{"compound": "a-SiO2 surface model carrying 1.4 free OH per square nanometre", "system": "one impact of a neutral 50 eV Ar atom, at 75° polar incidence onto a 0 K slab, trajectory passing 1.09 Å from O 0.7 Å below the top and 0.87 Å from Si 1.7 Å below the top", "method": "r²SCAN molecular dynamics", "remark": "not checked against measurements; one trajectory, not a mean; a learned potential made the glass", "polar exit angle θ_f of scattered Ar, measured from the normal [deg]": 53, "angle through which the reflected Ar projectile is deflected from its original direction [deg]": 57}